We ran PBEsol on Si: silicon with 2 B, 1 F and 1 H added, and 1 Si removed, in charge state −1, structure 12677a and found that its ΔE vs. initial structure is -0.62 eV.